A vacancy of O next to a vacancy of O in cubic Y2O3 (Ia-3) (charge +1, spin 1/2, about C2 symmetry, nucleus: Y with 5 O at 2.18 to 2.30 Å, 3.62 Å from the atom with the most spin, mean of 2 alike) was studied in PBEsol on HSE06 geometries (remark: hardly checked against measurements for such a metal; the orbital term is left out, and may be large; the isotropic part lacks core polarization), where its isotropic ⁸⁹Y hyperfine coupling a equals -22.7 MHz and its axial ⁸⁹Y hyperfine coupling b (A∥ = a + 2b) equals -4.23 MHz.